Calculated properties

Ag2YInSe4 in I-4 | DFT (LDA) | formation energy per atom: -0.7 eV atom⁻¹
P1 Zr2 in No. 189 | DFT-PBEsol | formation energy per atom: -1.1 eV atom⁻¹
Fe1 S1 Te1 Ti6 in No. 174 | DFT (LDA) (remark: doubtful: it includes the strain energy of another functional's geometry) | formation energy per atom: -0.7 eV atom⁻¹
Ca1 Na1 O2 in No. 123 | DFT-PBEsol | formation energy per atom: -1.8 eV atom⁻¹
AuAg2Sn in Ama2 | DFT-PBEsol | formation energy per atom: -0.1 eV atom⁻¹
Ge1 Mg12 Ni1 Si4 in No. 189 | DFT-PBE | formation energy per atom: -0.1 eV atom⁻¹
SnSi4Ge5 in Cm | DFT-r2SCAN (remark: doubtful: it includes the strain energy of another functional's geometry) | formation energy per atom: 0.1 eV atom⁻¹
Al4 As2 P1 Sb1 in No. 25 | PET-OMAD-S (machine-learned potential) | formation energy per atom: -0.4 eV atom⁻¹
Pt1 S4 Ta1 in No. 12 | rev-vdW-DF2 | formation energy per atom: -0.8 eV atom⁻¹
Ge2 Ni1 Pt1 in No. 26 | revTPSS (remark: doubtful: it includes the strain energy of another functional's geometry) | formation energy per atom: -0.4 eV atom⁻¹
Bi1 Cu1 F4 in No. 65 | RPBE (remark: doubtful: it relaxed to a cell whose proportions differ from the given one's by over 8%) | formation energy per atom: -1.9 eV atom⁻¹
La1 Nb1 O7 Ti2 in No. 63 | MACE-MPA-0 (machine-learned potential) | formation energy per atom: -3.0 eV atom⁻¹